Calculated properties

| Formula | Space group | System | Method | Remark | Result |
|---|---|---|---|---|---|
| SnSeS | P1 | - | PBE+D3(BJ) | - | volume 24 Å³/atom |
| Mo<sub>4</sub>S<sub>7</sub>Se | P3m1 | - | GFN1-xTB (tight binding) | doubtful: it relaxed to a cell whose proportions differ from the given one's by over 8% | stiffness matrix element C13 11.15 GPa; stiffness matrix element C33 78.98 GPa; stiffness matrix element C44 6.72 GPa |
| ScLiSn | F-43m | Cd<sub>Li</sub> defect, 1/8 substitution | DFT-PBE | - | near-Fermi-level density of states (DOS, window half-width ≈ 0.4 eV) 0.276 states/eV per atom |
| spinel magnesium cobaltite | - | neutral V<sub>Co</sub> defect, cell size N<sub>atoms</sub> = 28 | DFT-r2SCAN | doubtful | net spin magnetisation per cell 3 μ_B; highest spin moment of any atom 0.369 μ_B |